crystal, theory, remark, result
one Co adatom on strained Cu(100) (ε_xx = ε_yy = +1.5%), PBEsol, not checked against measurements, hopping diffusion barrier in the easiest direction 0.791 eV; barrier for exchange with a surface atom 0.640 eV
tungsten adatom on platinum (111), r2SCAN+rVV10, this method missed its lab check on barriers; the program warned about an electronic state, hopping diffusion barrier in the easiest direction 0.420 eV; barrier for exchange with a surface atom 0.967 eV
a single Ag adatom on Mo(110), RPBE, the same calculation in r2SCAN+rVV10 missed its lab check on barriers, hopping diffusion barrier in the easiest direction 0.136 eV
Co adatom on I-covered Co(0001) (θ = 0.25 ML), r2SCAN+rVV10, not checked against measurements; the added element's arrangement is assumed, hopping diffusion barrier in the easiest direction 0.240 eV
a single Ir adatom on Ir(111) with Ti in a quarter of its top layer, PBEsol, not checked against measurements; the added element's arrangement is assumed, hopping diffusion barrier in the easiest direction 0.428 eV
single Cu adatom on clean ZrN(100), rev-vdW-DF2, the same calculation in r2SCAN+rVV10 missed its lab check on barriers; the search for paths was incomplete; the program warned about an electronic state, hopping diffusion barrier in the easiest direction 0.070 eV
single In adatom on clean TiN(100), RPBE, the same calculation in r2SCAN+rVV10 missed its lab check on barriers; the program warned about an electronic state, hopping diffusion barrier in the easiest direction 0.185 eV
germanium adatom on ruthenium (0001), RPBE, the same calculation in r2SCAN+rVV10 missed its lab check on barriers, hopping diffusion barrier in the easiest direction 0.201 eV
Rh adatom on I-covered Rh(111) (θ = 0.25 ML), r2SCAN+rVV10, not checked against measurements; the program warned about an electronic state; the slab's magnetism may be an artefact; the added element's arrangement is assumed, hopping diffusion barrier in the easiest direction 0.363 eV
single adatom of Ru on W(110) with one quarter of its top-layer sites taken by Mn, PBEsol, not checked against measurements; the added element's arrangement is assumed, hopping diffusion barrier in the easiest direction 0.921 eV
isolated Rh atom on Cl–Si(111) with one Cl bonded to every outermost Si atom, PBEsol, "the same calculation in r2SCAN+rVV10 missed its lab check on barriers; the adatom is metastable, as it's lower once it enters or rearranges the surface; it may sink or react before it hops; it lies within the top layers, so is no ordinary adatom", hopping diffusion barrier in the easiest direction 0.171 eV
a single Co adatom on bare MgO(100), PBEsol, the same calculation in r2SCAN+rVV10 missed its lab check on barriers, hopping diffusion barrier in the easiest direction 0.546 eV
single adatom of Mo on Ta(110) with one quarter of its top-layer sites taken by Ga, r2SCAN+rVV10, not checked against measurements; the added element's arrangement is assumed, hopping diffusion barrier in the easiest direction 1.426 eV; barrier for exchange with a surface atom 1.180 eV
hydrogen adatom on nickel (111), RPBE, the same calculation in r2SCAN+rVV10 missed its lab check on barriers, hopping diffusion barrier in the easiest direction 0.138 eV
a single H adatom on monolayer MoS2, PBEsol, the same calculation in r2SCAN+rVV10 missed its lab check on barriers, hopping diffusion barrier in the easiest direction 0.225 eV
hydrogen adatom on silver (111), r2SCAN+rVV10, this method missed its lab check on barriers, hopping diffusion barrier in the easiest direction 0.106 eV